Calculated properties

When the (110) surface of Fe2CoCu [Pmmm] (8.0 Å film) is calculated with RPBE, the total magnetic moment per atom is 1.63 Bohr magnetons per atom.
When Zn_Al (next to 3 Al and 11 Li) in Li5Al4 [C2/m] (1-in-32 replacement) is calculated with LDA, the N(E) within ~0.4 eV of EF is 0.164 states/eV per atom.
We ran MACE-MPA-0 (machine-learned potential) on Sc4InN5 [C2/m] and found that its atomic volume is 11.7 Å³/atom.
We ran PBEsol on In_Ti (site 1 of 2) in ZrTi3O8 [C222] (1-in-9 replacement) and found that its unit cell dimension a is 5.456 angstrom, its b-axis length is 10.04 angstrom, its c-axis length is 5.417 angstrom, its avg. dopant–NN distance (6 neighbors) is 2.149 angstrom and its relative change in volume per atom is 2.557 %.
We ran r²SCAN+rVV10 on the (110) facet of CoRhAl2 [P4/mmm] (t_film = 10.4 Å) and found that its N(E) within ~0.2 eV of EF is 0.297 states/eV per atom, its spin polarization around the Fermi energy is -18.54 % and its maximum atom-resolved spin moment is 1.137 μB.
When the (010) facet of SnGeO4 [P21/c] (t_film = 9.8 Å) is calculated with PBE, the conduction band minimum below the vacuum level is 6.40 eV.
We ran PBE on the (010) facet of PtNiGe2 [Pmc21] (t_film = 12.1 Å) and found that its N(E) within ~0.2 eV of EF is 0.529 states/eV per atom.
When Co4GeSi3 [Amm2] is calculated with LDA, the N(E) within ~0.4 eV of EF is 0.768 states/eV per atom, the spin polarization around the Fermi energy is -3.47 % and the maximum atom-resolved spin moment is 0.294 μB.